First-principles data

PBEsol+DMFT at 600 K, paramagnetic run on Cl3CrTl (space group C2/c), double counting: following, kelvin: 600 finished: largest long-lived local moment along one axis in paramagnetic DMFT = 3.9 Bohr magnetons